Computed values

B3 beryllium selenide (under biaxial strain of -2.4% in the (111) plane) was studied in HSE06, where its wavenumber of the lowest-lying optical phonon at the Brillouin zone centre (negative if imaginary) equals 525.5 cm-1.

Within mBEEF, CdLaAg2 [R-3m, #166] is found to have an electronic DOS in a window of about ±0.2 eV centered on the Fermi energy of 0.766 states/eV per atom and a mean Fermi velocity ⟨v_F⟩ of 4.757 10⁵ m/s.

LuNbAl4 [F-43m] was studied in MACE-MPA-0 (machine-learned potential), where its cell volume per atom equals 17.5 Å³ per atom.

TiIrBi [F-43m] was studied in DSH, where its calculated band gap equals 1.00 eV.

CuSnAsSb [R3m, #160] was studied in PBEsol, where its θ_D from elastic constants equals 163.8 K.

Ta2Nb3N5 [P-6m2] was studied in WC, where its electronic DOS in a window of about ±0.2 eV centered on the Fermi energy equals 0.090 states/eV per atom.

α-VIr [Cmmm, #65] (-1.2% uniaxial strain parallel to [010]) was studied in WC, where its electronic DOS in a window of about ±0.2 eV centered on the Fermi energy equals 0.638 states/eV per atom and its mean Fermi velocity ⟨v_F⟩ equals 2.845 10⁵ m/s.

Within rev-vdW-DF2, ZrAu2Ga [Fm-3m, #225] is found to have a formation energy per atom of -0.47 eV atom⁻¹.